Calculated properties

3C-gallium monophosphide, Nb dopant on a Ga site, charge +1, spin 1/2, about D2d symmetry, nucleus: Nb with 4 P at 2.42 Å, part of the defect and with the most spin by HSE06 hybrid DFT (remark: not checked against measurements) -> C_Q(⁹³Nb) -48.6 MHz, EFG asymmetry parameter η 0.00